1. single-atom V on a free-standing graphene monolayer with a C divacancy: r2SCAN+rVV10 (remark: this method missed its lab check) binding energy (at its deepest site, against the free atom, positive if bound) 6.67 eV, energy relative to the free atom (at the transition state for passing through) -5.83 eV, energy relative to bulk V (at its deepest site) -1.76 eV, energy relative to bulk V (at the transition state for passing through) -0.91 eV, energy relative to an adatom on the pristine sheet (at its deepest site) -5.59 eV, energy relative to an adatom on the pristine sheet (at the transition state for passing through) -4.75 eV
2. one Na atom on free-standing monolayer GaSe with one Se vacancy in the upper face: RPBE on r2SCAN+rVV10 geometries (remark: the same calculation in r2SCAN+rVV10 missed its lab check) binding energy (at its deepest site, against the free atom, positive if bound) 1.36 eV, energy relative to the free atom (at the transition state for passing through) 1.66 eV, energy relative to an adatom on the pristine sheet (at its deepest site) -0.86 eV, energy relative to an adatom on the pristine sheet (at the transition state for passing through) 2.17 eV
3. single Pt atom adsorbed on a free-standing 1H-MoS₂ monolayer containing one substitutional Re at one Mo site: RPBE on r2SCAN+rVV10 geometries (remark: the same calculation in r2SCAN+rVV10 missed its lab check; a lower state that displaces an atom of the sheet isn't counted) binding energy (at its deepest site, against the free atom, positive if bound) 2.19 eV, energy relative to an adatom on the pristine sheet (at its deepest site) -0.05 eV
4. Al on free-standing pristine 1L h-BN under +4% biaxial strain (tensile): HSE06+rVV10 on r2SCAN+rVV10 geometries (remark: the same calculation in r2SCAN+rVV10 missed its lab check) binding energy (at its deepest site, against the free atom, positive if bound) 0.39 eV, energy relative to the free atom (at the transition state for passing through) 4.45 eV